short-circuited TiN(111)/Al₀.₆₇Sc₀.₃₃N(0001)/TiN(111) capacitor with a wurtzite film and Ti-terminated electrodes, 8 cation planes thick, ordered alloy with zigzag chains of the rarer cation, rock-salt TiN strained to fit the film, abrupt single-domain model, with 1/3 N removed and 1/3 O added for each outermost cation at its top interface, polarized toward the top interface | RPBE on r2SCAN+rVV10 geometries (remark: not checked against measurements; the electrode is strained by up to 5.6%; includes any change in the interface's reconstruction) | uncorrected N-exchange energy of the interface with respect to the stoichiometric interface, N₂ and O₂ at 0 K -3.06 eV per N replaced